Computed values

DFT (LDA) predicts that CaScCu₂Pb₂ in P-3m1 (under biaxial strain of +1% in the (0001) plane) (remark: doubtful) has an elastic strain energy of 1.591 meV atom⁻¹.